orthorhombic Y₆CoZn₅ intermetallic (Immm) / r2SCAN meta-GGA / Fermi-level density of states: 0.70 per eV per atom
cubic ZrTaNbIr intermetallic (F-43m) / r2SCAN meta-GGA / Fermi-level density of states: 0.78 per eV per atom